Simulation summary

Calculations on Co6Zn3Si2Ge (Cmmm) (+2% biaxial strain in the (001) plane) with HSE06 yield a volume of 11.2 A^3/atom.